Compound	Space group	Functional	Bulk modulus B [GPa]
ordered Sc$_{0.8}$Al$_{0.2}$N	#139	SevenNet-l3i5+D3(BJ) (machine-learned potential)	220